Computed values

* Mg2Se3O8 [C2/c]: r2SCAN meta-GGA 11 component of the elastic stiffness tensor in Voigt notation 77.8 GPa, 12 component of the elastic stiffness tensor in Voigt notation 21.0 GPa, 13 component of the elastic stiffness tensor in Voigt notation 22.9 GPa, 22 component of the elastic stiffness tensor in Voigt notation 91.2 GPa, 23 component of the elastic stiffness tensor in Voigt notation 14.4 GPa, 33 component of the elastic stiffness tensor in Voigt notation 94.9 GPa
* Na2InAlF6 [R3]: r2SCAN meta-GGA average Na Bader charge 0.90 e, average In Bader charge 0.93 e, average Al Bader charge 2.63 e, average F Bader charge -0.89 e
* YbAuCd [Pnma]: r2SCAN meta-GGA spectral width of the hyperbolic regime 0.00 eV, interband ε2 averaged over 800–2500 nm 51
* BaPu(AsO4)2 [C2/m]: r2SCAN meta-GGA Pu-site μ_spin magnitude (incl. SOC) 3.35 μB, net μ_spin (SOC) 3.85 μB per formula unit
* Mg5Zn4 [P6_3/mcm]: r2SCAN meta-GGA σ_abs/V for a small spherical nanoparticle in water at λ = 400–700 nm 5.9 μm²/μm³, σ_abs/V for a small spherical nanoparticle in water at λ = 700–1350 nm 1.2 μm²/μm³
* Au2O(SeO3)2 [Pba2]: HSE06 hybrid DFT computed band gap Eg 3.0 eV
* Ba2Zn3In [Fmmm]: r2SCAN meta-GGA unscreened Drude plasma frequency ħω_p 3.30 eV, minimum unscreened plasma energy over polarizations 2.62 eV, first (lowest) plasmon energy 9.36 eV, quasi-static Q_LSPR (−ε1/ε2) at 633 nm 1.0, solar absorptivity of the opaque material 40 %, luminous transmittance T_lum for a 10 nm thin film 58 %
* Na2Fe(SO4)F3 [P2_1/m]: r²SCAN+U incompressibility 35 GPa
* Mn4Co3Pt [Pmmm]: r2SCAN meta-GGA spectral reflectance R(λ) at 450 nm 53 %, spectral reflectance R(λ) at 550 nm 48 %, spectral reflectance R(λ) at 633 nm 44 %, spectral reflectance R(λ) at 650 nm 43 %
* Rb2Cu(H2P2O7)2·2H2O [P-1]: r²SCAN+U depth of the opposite-spin VBM below the overall VBM 0.37 eV, width of the fully spin-polarized energy window above the CBM 2.73 eV
* CaPd2Bi [Pmmn]: r2SCAN meta-GGA average atomic basin volume of calcium from Bader analysis 13.7 Å3, average atomic basin volume of palladium from Bader analysis 22.4 Å3, average atomic basin volume of bismuth from Bader analysis 28.1 Å3
* Tl2Cu3(SeO3)4 [P-1]: r²SCAN+U volume per atom 15 Å³ per atom